DFT results

formula	symmetry	case	method	nearest-neighbour distance d_NN of Ce (neighbour: P), charge +1 [Å]	magnitude of the Ce displacement from its lattice site for defect charge +1 [Å]	nearest-neighbour distance d_NN of Ce (neighbour: P), charge 0 [Å]	magnitude of the Ce displacement from its lattice site for defect charge 0 [Å]
cubic GaAl3P4	P-43m, #215	substitutional Ce on the Ga site (CeGa), an ordered alloy	r2SCAN meta-GGA	2.66	0.12	2.72	0.08